Computed values

kesterite Cu2ZnGeTe4 was studied in hybrid DFT (HSE06), where its calculated minimum direct band gap equals 0.736 eV.
VIr3 (I4/mmm) was studied in DFT (r2SCAN), where its bulk modulus B equals 343 GPa.